Within harmonic transition-state theory on optB88-vdW//rev-vdW-DF2, CH3CH(CH3)NCCHNC(C)CH3* → CH3CH(CH3)NCCHN* + CH3CC* on Al/Co-terminated CoAl(110) (remark: the same calculation in rev-vdW-DF2 missed its lab check on barriers; the program warned about an electronic state) is found to have a log10(kf/s⁻¹) at 200 °C of 4.9, a log10(kf/s⁻¹) at 300 °C of 6.4, a log10(kf/s⁻¹) at 400 °C of 7.5 and a lg(k_rev/s⁻¹) at 300 °C, site-normalised, unit coverages of 5.2.
C6* (chain) → CCCCC* + C* on Si-terminated Mo3Si(110) (chain-C6: a chain of bare carbon atoms) was studied in harmonic transition-state theory on rev-vdW-DF2 (remark: this method missed its lab check on barriers), where its log10(kf/s⁻¹) at 200 °C equals 2.7, its log10(kf/s⁻¹) at 300 °C equals 4.6, its log10(kf/s⁻¹) at 400 °C equals 6.0 and its lg(k_rev/s⁻¹) at 300 °C, site-normalised, unit coverages equals 8.5.
the dissociation of an adsorbed C6 chain into CCCCC* and C* on the Rh(211) surface (chain-C6: a chain of bare carbon atoms) was studied in harmonic transition-state theory on rev-vdW-DF2 (remark: this method missed its lab check on barriers), where its log10(kf/s⁻¹) at 200 °C equals 1.5, its log10(kf/s⁻¹) at 300 °C equals 3.6, its log10(kf/s⁻¹) at 400 °C equals 5.0 and its lg(k_rev/s⁻¹) at 300 °C, site-normalised, unit coverages equals 1.0.
Within harmonic transition-state theory on optB88-vdW//rev-vdW-DF2, the loss of one H atom from adsorbed HCOOH to the Mo(110) surface, leaving COOH* and H*, at a CH2CHCH2 precoverage of 2.7 per nm² (periodic surface cell of 1.12 square nanometres) (remark: the same calculation in rev-vdW-DF2 missed its lab check on clean surfaces' barriers) is found to have a log10(kf/s⁻¹) at 200 °C of 11.4, a log10(kf/s⁻¹) at 300 °C of 11.8, a log10(kf/s⁻¹) at 400 °C of 12.0 and a lg(k_rev/s⁻¹) at 300 °C, site-normalised, unit coverages of 4.4.
Within harmonic transition-state theory on r2SCAN+rVV10//rev-vdW-DF2, the elementary step CNC(CH3)NC* + O* → CNC(CH2)NC* + OH* on Ru(0001) (remark: the same calculation in rev-vdW-DF2 missed its lab check on barriers) is found to have a log10 of the site-normalized forward rate constant in s⁻¹ at unit coverages, 200 °C of -2.0, a log10 of the site-normalized forward rate constant in s⁻¹ at unit coverages, 300 °C of 0.4, a log10 of the site-normalized forward rate constant in s⁻¹ at unit coverages, 400 °C of 2.0 and a lg(k_rev/s⁻¹) at 300 °C, site-normalised, unit coverages of 7.1.
the reaction CHCHO* → HCO* + CH* on Ni(111) was studied in harmonic transition-state theory on RPBE//rev-vdW-DF2, where its log10(kf/s⁻¹) at 200 °C equals 4.0, its log10(kf/s⁻¹) at 300 °C equals 5.5, its log10(kf/s⁻¹) at 400 °C equals 6.5 and its lg(k_rev/s⁻¹) at 300 °C, site-normalised, unit coverages equals 6.6.
the reaction Ru(acac)2(CO)2* → Ru(acac)2(CO)* + CO* on Al-terminated RuAl(100) precovered with 1.9 acac per nm² (1.61 nm² cell, acac: acetylacetonate) was studied in harmonic transition-state theory on optB88-vdW//rev-vdW-DF2 (remark: the same calculation in rev-vdW-DF2 missed its lab check on clean surfaces' barriers; the barrier may be too high, as the path starts above the reactants' lowest state; the saddle has no imaginary mode on a rigid slab; may be too fast, as any rise to the separated fragments isn't counted), where its log10(kf/s⁻¹) at 200 °C equals -2.2, its log10(kf/s⁻¹) at 300 °C equals 0.5 and its log10(kf/s⁻¹) at 400 °C equals 2.3.
the reaction CH2NH* → CHNH* + H* on Si-terminated TaSi2(10-12) was studied in harmonic transition-state theory on rev-vdW-DF2 (remark: this method missed its lab check on barriers; the surface itself rearranges), where its log10(kf/s⁻¹) at 200 °C equals 5.7, its log10(kf/s⁻¹) at 300 °C equals 7.0 and its log10(kf/s⁻¹) at 400 °C equals 7.9.
the reaction Cu(CF3C(O)CC(CF3)O)(cod)* → Cu(cod)* + CF3C(O)CC(CF3)O* on Al-terminated θ-CuAl2(001) (cod: 1,5-cyclooctadiene) was studied in harmonic transition-state theory on r2SCAN+rVV10//rev-vdW-DF2 (remark: the same calculation in rev-vdW-DF2 missed its lab check on barriers; the barrier may be far too high, as the path may not begin at the reactant's lowest pose), where its log10(kf/s⁻¹) at 200 °C equals 5.9, its log10(kf/s⁻¹) at 300 °C equals 7.6, its log10(kf/s⁻¹) at 400 °C equals 8.7 and its lg(k_rev/s⁻¹) at 300 °C, site-normalised, unit coverages equals 2.0.
the reaction CuO(acac)* → CuO* + acac* on Cu(111) (acac: acetylacetonate) was studied in harmonic transition-state theory on optB88-vdW//rev-vdW-DF2 (remark: the same calculation in rev-vdW-DF2 missed its lab check on barriers; an earlier saddle may be higher), where its log10(kf/s⁻¹) at 200 °C equals 4.4, its log10(kf/s⁻¹) at 300 °C equals 6.0, its log10(kf/s⁻¹) at 400 °C equals 7.1 and its lg(k_rev/s⁻¹) at 300 °C, site-normalised, unit coverages equals 12.7.
the reaction cyclo[CH(SiI3)CHCHCHCH]* → (Cp)* + SiI3* on Si-terminated TiSi(210) (axes b < c < a) was studied in harmonic transition-state theory on optB88-vdW//rev-vdW-DF2 (remark: the same calculation in rev-vdW-DF2 missed its lab check on barriers; close to its periodic image, so may depend on the cell's size), where its log10(kf/s⁻¹) at 200 °C equals 6.5, its log10(kf/s⁻¹) at 300 °C equals 7.5, its log10(kf/s⁻¹) at 400 °C equals 8.1 and its log₁₀ of the surface reaction probability per collision from the gas phase at 300 °C equals 0.0.
Within harmonic transition-state theory on optB88-vdW//rev-vdW-DF2, SiHN(CH3)2* dissociation to N(CH3)2* and SiH* on the silicon-terminated (021) surface of C49-phase TiSi2 (a < c < b setting) (remark: the same calculation in rev-vdW-DF2 missed its lab check on barriers) is found to have a log10(kf/s⁻¹) at 200 °C of 11.1, a log10(kf/s⁻¹) at 300 °C of 11.5, a log10(kf/s⁻¹) at 400 °C of 11.8 and a lg(k_rev/s⁻¹) at 300 °C, site-normalised, unit coverages of 8.0.
the reaction cyclo[C(CH3)CH2CH2CH2CH2]* → cyclo[C(CH3)CH2CH2CH2CH]* + H* on Ir(211) was studied in harmonic transition-state theory on RPBE//rev-vdW-DF2, where its log10(kf/s⁻¹) at 200 °C equals 12.9, its log10(kf/s⁻¹) at 300 °C equals 12.9, its log10(kf/s⁻¹) at 400 °C equals 12.9 and its lg(k_rev/s⁻¹) at 300 °C, site-normalised, unit coverages equals 3.9.
Within harmonic transition-state theory on rev-vdW-DF2, the reaction AlH3(N(CH3)3)* → AlH3* + N(CH3)3* on Al/Ni-terminated NiAl(110) precovered with 8.5 CO per nm² (periodic surface cell of 0.94 square nanometres) (remark: this method missed its lab check on clean surfaces' barriers; only an estimate, as no saddle converged; may be too fast, as any rise to the separated fragments isn't counted) is found to have a log10(kf/s⁻¹) at 200 °C of 1.7, a log10(kf/s⁻¹) at 300 °C of 3.9, a log10(kf/s⁻¹) at 400 °C of 5.5 and a log10 of the reactive sticking probability at 300 °C, assuming no blocking by the layer of -8.5.
*HCO → *CO + *H on NiSi2(111) (Si-terminated) was studied in harmonic transition-state theory on rev-vdW-DF2 (remark: this method missed its lab check on barriers), where its log10(kf/s⁻¹) at 200 °C equals 6.2, its log10(kf/s⁻¹) at 300 °C equals 7.8, its log10(kf/s⁻¹) at 400 °C equals 8.8 and its lg(k_rev/s⁻¹) at 300 °C, site-normalised, unit coverages equals 9.7.
Within harmonic transition-state theory on RPBE//rev-vdW-DF2, bond cleavage in CH2C* yielding CHC* and H* on the Mo/N-terminated (001) facet of β-phase Mo2N (remark: the program warned about an electronic state) is found to have a log10(kf/s⁻¹) at 200 °C of 4.7, a log10(kf/s⁻¹) at 300 °C of 6.2, a log10(kf/s⁻¹) at 400 °C of 7.3 and a lg(k_rev/s⁻¹) at 300 °C, site-normalised, unit coverages of 9.2.
Within harmonic transition-state theory on optB88-vdW//rev-vdW-DF2, CH3N(CH3)CHC(CH2)O(ads) → CH3N(CH2)CHC(CH2)O(ads) + H(ads) on Ni-terminated δ-Ni2Si(100) (axes b < a < c) (remark: the same calculation in rev-vdW-DF2 missed its lab check on barriers) is found to have a log10(kf/s⁻¹) at 200 °C of 3.1, a log10(kf/s⁻¹) at 300 °C of 4.8, a log10(kf/s⁻¹) at 400 °C of 6.1 and a lg(k_rev/s⁻¹) at 300 °C, site-normalised, unit coverages of 7.1.
Within harmonic transition-state theory on r2SCAN+rVV10//rev-vdW-DF2, the dissociation of MoOBr* into MoBr* and O* on the Si-terminated (112) surface of tetragonal MoSi2 precovered with 12.1 O atoms/nm² (periodic surface cell of 1.24 square nanometres) (remark: the same calculation in rev-vdW-DF2 missed its lab check on clean surfaces' barriers; the surface itself rearranges; the layer rearranges into a higher form than its reference, and a lower one may exist; the layer has a lower arrangement that the search missed; the barrier may be too high, as the path starts above the reactants' lowest state; may include a further rebuilding of the surface; may be too fast, as any rise to the separated fragments isn't counted) is found to have a log10(kf/s⁻¹) at 200 °C of -11.5, a log10(kf/s⁻¹) at 300 °C of -7.3 and a log10(kf/s⁻¹) at 400 °C of -4.3.
Within harmonic transition-state theory on rev-vdW-DF2, the reaction CH3C(CH)(CH3)NH2* → CH3C(C)(CH3)NH2* + H* on Co(0001) (remark: this method missed its lab check on barriers) is found to have a log10(kf/s⁻¹) at 200 °C of 11.1, a log10(kf/s⁻¹) at 300 °C of 11.5, a log10(kf/s⁻¹) at 400 °C of 11.8 and a lg(k_rev/s⁻¹) at 300 °C, site-normalised, unit coverages of 8.6.
Within harmonic transition-state theory on rev-vdW-DF2, CH3NCH2* ⟶ CH3NCH* + H* at the Si-terminated (011) facet of IrSi (lattice constants b < a < c) (remark: this method missed its lab check on barriers) is found to have a log10(kf/s⁻¹) at 200 °C of 10.3, a log10(kf/s⁻¹) at 300 °C of 10.7, a log10(kf/s⁻¹) at 400 °C of 11.1, a lg(k_rev/s⁻¹) at 300 °C, site-normalised, unit coverages of 7.5 and a log₁₀ of the surface reaction probability per collision from the gas phase at 300 °C of 0.0.
the reaction NH3* → NH2* + H* on Si-terminated MnP-type RhSi(011) (axes b < a < c) was studied in harmonic transition-state theory on r2SCAN+rVV10//rev-vdW-DF2 (remark: the same calculation in rev-vdW-DF2 missed its lab check on barriers), where its log10(kf/s⁻¹) at 200 °C equals 5.1, its log10(kf/s⁻¹) at 300 °C equals 6.3, its log10(kf/s⁻¹) at 400 °C equals 7.3, its lg(k_rev/s⁻¹) at 300 °C, site-normalised, unit coverages equals 4.7 and its log₁₀ of the surface reaction probability per collision from the gas phase at 300 °C equals 0.0.
Within harmonic transition-state theory on RPBE//rev-vdW-DF2, cleavage of Pt(CH2CHCH2)(CH2CHCH)* into Pt(CH2CHCH2)* and CH2CHCH* on PtSi(011) terminated by Si (axis convention b < a < c) (remark: the barrier may be far too high, as the path may not begin at the reactant's lowest pose; DFT didn't follow the whole path) is found to have a log10(kf/s⁻¹) at 200 °C of 5.0, a log10(kf/s⁻¹) at 300 °C of 6.4, a log10(kf/s⁻¹) at 400 °C of 7.4 and a lg(k_rev/s⁻¹) at 300 °C, site-normalised, unit coverages of 2.1.
the decomposition of adsorbed CH3Br to adsorbed CH3 and adsorbed Br on the nitrogen-terminated (10-11) face of ε-TaN was studied in harmonic transition-state theory on r2SCAN+rVV10//rev-vdW-DF2 (remark: the same calculation in rev-vdW-DF2 missed its lab check on barriers), where its log10(kf/s⁻¹) at 200 °C equals 13.0, its log10(kf/s⁻¹) at 300 °C equals 13.1, its log10(kf/s⁻¹) at 400 °C equals 13.1, its lg(k_rev/s⁻¹) at 300 °C, site-normalised, unit coverages equals -10.6 and its log₁₀ of the surface reaction probability per collision from the gas phase at 300 °C equals 0.0.
Within harmonic transition-state theory on r2SCAN+rVV10//rev-vdW-DF2, the elementary step H* + Ta(CH3CH(CH2)CH3)Br4* → CH3CH(CH3)CH3* + TaBr4* on Al3Ta(110) (Al termination) (remark: the same calculation in rev-vdW-DF2 missed its lab check on barriers) is found to have a log10 of the site-normalized forward rate constant in s⁻¹ at unit coverages, 200 °C of 6.0, a log10 of the site-normalized forward rate constant in s⁻¹ at unit coverages, 300 °C of 7.4, a log10 of the site-normalized forward rate constant in s⁻¹ at unit coverages, 400 °C of 8.3 and a lg(k_rev/s⁻¹) at 300 °C, site-normalised, unit coverages of -7.5.
the reaction SiH2Cl* → SiHCl* + H* on Si-terminated ZrSi2(021) (axes c < a < b) was studied in harmonic transition-state theory on RPBE//rev-vdW-DF2, where its log10(kf/s⁻¹) at 200 °C equals 6.7, its log10(kf/s⁻¹) at 300 °C equals 7.8, its log10(kf/s⁻¹) at 400 °C equals 8.5 and its lg(k_rev/s⁻¹) at 300 °C, site-normalised, unit coverages equals 4.7.
Within harmonic transition-state theory on optB88-vdW//rev-vdW-DF2, Co(CH2CHCH2)(CO)* → Co(CH2CHCH2)* + CO* on Co/Si-terminated CoSi(100) (remark: the same calculation in rev-vdW-DF2 missed its lab check on barriers) is found to have a log10(kf/s⁻¹) at 200 °C of 10.1, a log10(kf/s⁻¹) at 300 °C of 10.8, a log10(kf/s⁻¹) at 400 °C of 11.2 and a lg(k_rev/s⁻¹) at 300 °C, site-normalised, unit coverages of 8.6.
Within harmonic transition-state theory on optB88-vdW//rev-vdW-DF2, the reaction N(CH3)2* → CH3NCH2* + H* on Si-terminated tetragonal WSi2(112) (remark: the same calculation in rev-vdW-DF2 missed its lab check on barriers) is found to have a log10(kf/s⁻¹) at 200 °C of 1.0, a log10(kf/s⁻¹) at 300 °C of 3.0 and a log10(kf/s⁻¹) at 400 °C of 4.3.
Within harmonic transition-state theory on r2SCAN+rVV10//rev-vdW-DF2, the reaction SiClOC(CH3)(CHC(CH3)(O))* → acac* + SiCl* on Co/Si-terminated CoSi2(110) (acac: acetylacetonate) (remark: the same calculation in rev-vdW-DF2 missed its lab check on barriers) is found to have a log10(kf/s⁻¹) at 200 °C of 5.2, a log10(kf/s⁻¹) at 300 °C of 6.6, a log10(kf/s⁻¹) at 400 °C of 7.5 and a lg(k_rev/s⁻¹) at 300 °C, site-normalised, unit coverages of 2.7.